Simulation summary

TiSiO₄ [Fmmm] | DFT-PBEsol | cell length a: 5.463 angstrom | unit-cell parameter b: 13.16 angstrom | lattice parameter c: 14.10 angstrom | volumetric mass density: 1.833 g/cc | nearest-neighbor distance averaged over all atoms: 1.680 angstrom
CdGe₂I₆ [P3̄m1] | rVV10 | cell length a: 4.295 angstrom | lattice parameter c: 20.63 angstrom | volumetric mass density: 5.135 g/cc | nearest-neighbor distance averaged over all atoms: 3.051 angstrom